1. 4H-SiC(000-1) with one H on each top C atom, after adsorbing 2.0 HCl per nm², 0.98 nm² surface cell: r2SCAN+rVV10 (remark: a rebuilt layer, which a real surface needn't reach; from a provisional projection; on the hexagonally stacked one of this polytype's two terraces) average C-Si back-bond ICOHP before surface modification (bonds that stay intact, surface C that receives 1 added H) -7.20 eV, final-state average ICOHP of the unbroken back bonds to Si of surface C atoms having 1 added H neighbors -7.36 eV
2. TiSi2 (titanium disilicide) (#70), randomly distributed substitutional Rh on Ti sites, defect-to-lattice-site ratio 2.9:100, corresponding to 9% of the titanium positions: DFT (PBEsol) RMS atomic displacement from lattice sites 0.04 Å, maximum principal strain of any cell against the equal-volume ideal crystal, uncertainty up to 2 percentage points 0.4 %
3. protolytic elimination of HCl from WO2Cl2 + H2O2 to form WO2(OOH)Cl in the gas phase: r2SCAN-D4//ωB97X-D3(BJ) (remark: the same calculation in ωB97M-V missed its lab check on transition metals' reaction enthalpies) ΔH of reaction at 298 K 2.1 kJ mol⁻¹
4. hexagonal La2O3 (P-3m1), Zr on La's site next to a vacancy of O, charge -2, spin 3/2, on the O site with 4 La at a mean 2.39 Å, about C3v symmetry, nucleus: La with 6 O at 2.39 to 2.99 Å, with the most spin, mean of 3 alike: hybrid DFT (HSE06) local spin population from Voronoi analysis 0.453 electrons, l = 0 projected spin population in the atom's PAW sphere 0.006 electrons, integrated p spin density inside the atomic PAW sphere 0.020 electrons, Nd↑ − Nd↓ in the atom's PAW sphere 0.163 electrons, f component of the site's PAW-sphere spin magnetisation 0.023 electrons
5. reaction Mo(N(CH3)2)4(NH3)* → Mo(N(CH3)2)3(NH3)* + N(CH3)2* on Mo/N-terminated β-Mo2N(001): RPBE//rev-vdW-DF2 (remark: this method puts whole depositions too far uphill) reaction energy at infinite separation of the adsorbed species -1.36 eV
6. Ir(acac)3 adsorbed on Ir(111) precovered with 3.1 C2H5 per nm², 1.61 nm² cell, acac: acetylacetonate: rev-vdW-DF2 total net Bader charge summed over the adsorbate atoms -0.48 e, change in work function due to adsorption -1.14 eV, highest unscaled harmonic adsorbate frequency ω_max 3108 1/cm
7. aqueous-phase Si–N bond breaking by H3PO4 in silicon nitride modeled by the Si(NH2)3-NH2 cluster, associative pathway, 4 additional explicit waters, etchant concentration 1 mol/L: PBE0-D3(BJ)/SMD//B3LYP-D4 (remark: this method missed its lab check) free energy of the fourth transition state (forming the Si–O bond) with respect to the isolated reactants at 25 °C -35.0 kJ mol⁻¹, Gibbs free energy change from the separated reactants to the fourth intermediate (an adduct) at 25 °C -103.4 kJ mol⁻¹, relative Gibbs energy of TS5 (H transfer, 25 °C, separated reactants = 0) -76.0 kJ mol⁻¹, ΔG(INT5, adduct) at 25 °C relative to separated reactants -132.5 kJ mol⁻¹, G(TS6, Si-N breaking) − G(separated reactants) at 25 °C -79.8 kJ mol⁻¹, product-complex free energy at 25 °C, referenced to the free reactants -140.9 kJ mol⁻¹
8. amorphous In-Ga oxide (In:Ga = 1:2), O atom (bonded to 2 Ga; 2.26 Å from the defect) at interstitial H (charge -1; as a hydroxyl; nearest metals Ga at 2.4 Å, Ga at 2.5 Å, Ga at 2.8 Å, In at 2.9 Å and In at 3.2 Å): LAK on r2SCAN geometries (remark: such values missed their lab check; a learned potential made the glass; metals trap two of the electrons, and in HSE06 such forms are almost never as stable as charge +1; includes a lasting rearrangement of the glass) ¹⁷O C_Q -4.84 MHz